First-principles data

LAK ΔSCF on r2SCAN geometries gives a Ti atom (bonded to 5 N at 2.04 to 2.14 Å and 1 Cl at 2.42 Å; bonded to the added Cl; in the electrode's outer plane) at Cl on O's site (2.3 Å into the amorphous HfO2 from the electrode's outer plane) in a stack of TiN(001)/amorphous HfO2/TiN(001) with an excess of 5.2 O atoms nm⁻² (remark: atoms' shifts narrowly missed their lab check; one small model of the interface; the stack has a lower, rebuilt form) a defect-induced shift in the Ti 2p binding energy of the same atom of -0.37 eV.